{"compound": "Sr4RuMnO8", "space_group": "Cmmm", "method": "HSE06 hybrid DFT", "remark": "not the ground state", "mean density of states in a window of roughly ±0.4 eV centred on E_F [states/eV per atom]": 0.101, "spin polarization around the Fermi energy [%]": -7.55, "maximum local spin moment [μ_B]": 3.046}
{"compound": "Ta3B2", "space_group": "P4/mbm", "system": "Se_B center, on 1 of 12 sublattice sites", "method": "rev-vdW-DF2", "remark": "doubtful: it includes the strain energy of another functional's geometry", "substitution energy E_sub [eV]": 2.50}
{"compound": "BaCu2GaS4", "space_group": "I-42m", "system": "(100) surface, 15.8 Å film", "method": "DFT (PBEsol)", "remark": "doubtful: the cell's symmetry or starting geometry may have kept it from a lower structure", "mean density of states in a window of roughly ±0.2 eV centred on E_F [states/eV per atom]": 0.584}
{"compound": "L12 Pt3In", "system": "As_In center, on 1 of 8 sublattice sites", "method": "r2SCAN meta-GGA", "substitution energy E_sub [eV]": 1.59}
{"compound": "InTe", "space_group": "I4/mcm", "system": "Er substituting for In (4-fold site), 1 in 16", "method": "PET-OMat-S (machine-learned potential)", "substitution energy E_sub [eV]": -1.91}
{"compound": "Sn3S4Se2", "system": "Se_Sn (q = 0) center (next to 5 S and 1 Se) in a sheet, periodic cell with 27 atoms", "method": "PBEsol+D3(BJ)", "electron affinity χ [eV]": 5.07}
{"compound": "YZn2Al2", "space_group": "Fmmm", "method": "r2SCAN meta-GGA", "mean density of states in a window of roughly ±0.4 eV centred on E_F [states/eV per atom]": 0.256}
{"compound": "Pb3Nb2O8", "space_group": "R-3m", "method": "DFT (PBEsol)", "electron effective mass m* [m₀]": 1.43}
{"compound": "Zr4O", "space_group": "Pm-3m", "system": "Va_O (q = 0) center, periodic cell with 40 atoms", "method": "DFT (PBEsol)", "mean density of states in a window of roughly ±0.4 eV centred on E_F [states/eV per atom]": 0.891}
{"compound": "BaCa4Te5", "space_group": "C2/m", "system": "(110) surface, 8.6 Å film", "method": "TM", "electron affinity χ [eV]": 2.93}
{"compound": "MgMo2Si2", "space_group": "P4/mbm", "system": "Ti_Mo center, on 1 of 12 sublattice sites", "method": "r2SCAN meta-GGA", "unit-cell edge length a [Å]": 6.628, "cell parameter along the c axis [Å]": 3.315, "avg. dopant–NN distance (6 neighbors) [Å]": 2.568, "relative change in volume per atom [%]": 0.434}
{"compound": "CaCoS2O8", "space_group": "C2/m", "system": "Va_O (q = 0) center (site 2 of 3), periodic cell with 36 atoms", "method": "r2SCAN+rVV10", "total magnetization of the cell [μ_B]": 9, "maximum local spin moment [μ_B]": 2.653}
{"compound": "(100)-oriented FePtCu2 surface", "space_group": "I-4m2", "system": "3.7 Å thick film", "method": "r2SCAN meta-GGA", "nearest-neighbor distance averaged over all atoms [Å]": 2.534, "geometric slab thickness excluding atomic radii [Å]": 1.995, "shortest interatomic distance [Å]": 2.526}
{"compound": "CaSn2S3", "space_group": "I4/mmm", "method": "HSE06 hybrid DFT", "ΔE_f [eV atom⁻¹]": -1.00}
{"compound": "tetragonal Mg2CoH5", "system": "Va_H (q = 0) center (site 2 of 2), periodic cell with 32 atoms", "method": "revTPSS", "remark": "doubtful: the moment doesn't fit the electron count, so bands are partly filled on this k-mesh", "total magnetization of the cell [μ_B]": 0.884, "maximum local spin moment [μ_B]": 0.373}
{"compound": "Ru4Ir5Co3", "space_group": "P3m1", "method": "DFT (PBEsol)", "mean density of states in a window of roughly ±0.4 eV centred on E_F [states/eV per atom]": 1.081, "spin polarization around the Fermi energy [%]": -1.34, "maximum local spin moment [μ_B]": 1.413}